Simulation summary

Within RPBE//rev-vdW-DF2, the dissociation of adsorbed Si2H6 into adsorbed SiH3SiH2 and H on Cl-precovered Rh(111) (6.0 Cl atoms per nm²) (periodic surface cell of 1.01 square nanometres) (remark: it may split as it lands; the saddle has no imaginary mode on a rigid slab; the saddle is mainly another motion than the bond's breaking; the reactant is unbound in this method, so this means little) is found to have an ETS − EIS, with the adsorbed reactant as initial state of 0.17 eV.
Within optB88-vdW//rev-vdW-DF2, NH_ads → H_ads + N_ads on the (111) surface of iridium (remark: the same calculation in rev-vdW-DF2 missed its lab check) is found to have an ETS − EIS, with the adsorbed reactant as initial state of 1.24 eV.
Within optB88-vdW//rev-vdW-DF2, Al(CH3)3F(a) → Al(CH3)3(a) + F(a) on the Ru(0001) facet (remark: the same calculation in rev-vdW-DF2 missed its lab check; a bond is so stretched that an adsorbate may be little more than its pieces; a pose with a barely broken bond is lower; only an estimate, as no saddle converged; the top lies below the separated reactants or products) is found to have an ETS − EIS, with the adsorbed reactant as initial state of 1.19 eV.
Within rev-vdW-DF2, the dissociation of adsorbed SiH2F2 into adsorbed SiH2F and F on the Ni/Si-terminated NiSi(111) surface (remark: this method missed its lab check) is found to have an ETS − EIS, with the adsorbed reactant as initial state of 0.61 eV and an ETS − E(gas-phase reactant) of 0.35 eV.